Simulation summary

optB88-vdW predicts that MgHfN2 [R-3m] has a mean atomic volume of 11.4 Å3/atom.
GGA-PBEsol gives zinc silicon nitride [R3m] (external pressure of 3 GPa) a frequency of the lowest Γ-point optical mode (negative values denote imaginary frequencies) of 162.5 cm-1, an orientation-averaged phonon thermal conductivity at 300 K of 60.62 W m⁻¹ K⁻¹, an in-plane (⊥ c) lattice thermal conductivity at 300 K of 68.01 W m⁻¹ K⁻¹, a c-axis component of the lattice thermal conductivity tensor at 300 K of 45.85 W m⁻¹ K⁻¹ and an orientation-averaged phonon thermal conductivity at 300 K for isotopically pure material of 70.68 W m⁻¹ K⁻¹.
LDA predicts that Cd5SSe2Te2 [R3m] has a mean atomic volume of 22.7 Å3/atom.
SG4 predicts that GaAl5N5Sb [R3] has a calculated direct band gap of 0.965 eV.
HISS predicts that CGe2Si5 [I-42m] (+1.5% shear deformation between [110] and [001]) has a calculated VBM–CBM gap of 1.02 eV.
HSE gives Cu8SeO3 [F-43m] a ΔH_f of -0.31 eV per atom.
r²SCAN predicts that Sr2PtAu [Amm2] (remark: without LO-TO splitting) has a highest optical phonon frequency at Γ of 141 cm-1.
WC gives Rb2AgRhF6 [Fm-3m] a mean atomic volume of 16.3 Å3/atom.
GGA-PBEsol gives Ta6NiPt3 [Amm2] (remark: doubtful: it relaxed to a cell whose proportions differ from the given one's by over 8%) a ΔH_f of -0.41 eV per atom.
PBEsol+D3(BJ)-ATM predicts that CuI [C2/m] has a calculated VBM–CBM gap of 1.45 eV. As measured, CuI (cubic (Td)) has a band gap of 3.12 eV (single crystal, direct).
HISS gives InGa2Te2Se [Cm] a calculated VBM–CBM gap of 1.84 eV.
LDA predicts that SnZrS3Se [Cm] (remark: doubtful: it includes the strain energy of another functional's geometry) has a ΔH_f of -0.97 eV per atom.